A Cuᵢ center in intermetallic CuAl [No. 12] (cell_angle_beta 125) was studied in r2SCAN + transition-state theory with r2SCAN vibrations (remark: this method missed its lab check on diffusion in compounds), where its log10 D_d ∥ b (defect diffusivity in cm²/s, T = 300 °C) equals -13.9.
Within CCSD(T)//ωB97X-D3(BJ), gaseous AlMe(SH) (name: methyl(sulfanyl)aluminium) (remark: not checked against measurements) is found to have a first vertical ionization energy of 7.51 eV, an adiabatic ionization energy (AIE) of 6.70 eV, an EA (vertical) of 1.11 eV, an EA (adiabatic) of 1.49 eV and an E(neutral) − E(anion) at the anion's equilibrium geometry of 1.79 eV.
Within rev-vdW-DF2, the band of the umbrella of CH3 bonded to Si (2 modes per cell) at the reacting site after the step O-H* + O-SiMe2(NMe2)* → (O)2SiMe2* + HNMe2 (earlier: SiMe2(NMe2)2 binds at O-H and loses NMe2 as HNMe2) on amorphous SiO2 with 4.1 OH per nm² (1.5 nm² cell) (remark: such values missed their lab check in r2SCAN+rVV10; one small patch, and a learned potential made the glass; the product may have lower forms) is found to have a mean harmonic wavenumber weighted by IR intensity of 1249 1/cm.
Within PBEsol (partly with r2SCAN force constants) + T-matrix and Boltzmann transport, a Mnᵢ center in cubic diamond (C) (defect charge +1, carrier-phonon scattering not included) (remark: the same calculation in r2SCAN missed its lab check on dopants that give free carriers; from a small supercell, whose images affect the defect strongly; rough, as a distortion around the defect is nearly unstable) is found to have a defect density required to reduce the lattice thermal conductivity by 10% at 300 K of 6.8e+17 cm^-3 and a defect density required to reduce the lattice thermal conductivity by 50% at 300 K of 9.2e+18 cm^-3.
a Si dangling bond (backed by two N and one O) near the interface of SiO2 on Si3N4 (within non-crystalline Si₃N₄, 0.7 Å from interface no. 2) was studied in TASK (remark: one site in one model; its depth differs with its charge; the same calculation in HSE06 missed its lab check), where its defect effective U parameter centered on charge state 0 equals 0.50 eV.
an N dangling bond (backed by three Ga) near the interface of SiO₂ on GaN(11̄00) (0.8 Å into the GaN from interface 1, total charge 0, reaction: N• + H2 → N-H + H) was studied in r2SCAN+rVV10 (remark: one path at one site in one model; not checked against measurements), where its relative energy of the initial state (zero: separated neutral dangling bond and H₂ gas molecule) equals 0.07 eV, its saddle-point energy relative to the neutral dangling bond and H₂ at infinite separation equals 0.14 eV and its ΔE(∞), reactants and products each at infinite separation equals -0.30 eV.
Within r2SCAN with HSE06 band edges, a Mo_Ba center in tetragonal BaTiO₃ [No. 99] (μ_i = μ_i(pure element) for every species) (remark: the perfect host is probably unstable at 0 K; not checked against measurements) is found to have a defect formation energy E^f for a mid-gap Fermi level of 3.18 eV and a most stable charge state with the Fermi level at midgap of 4 e.
the reaction Rh(C2H4)2Cp(g) + 9/2 N2H4(g) → Rh(s) + 9 HCN(g) + 11 H2(g) was studied in rev-vdW-DF2 (remark: this method missed its lab check, putting depositions too far uphill), where its reaction energy from total electronic energies equals 9.96 eV, its reaction free energy at 200 °C with each gas at 1 bar equals -2.53 eV, its reaction free energy at 300 °C with each gas at 1 bar equals -4.52 eV and its reaction free energy at 400 °C with each gas at 1 bar equals -6.55 eV.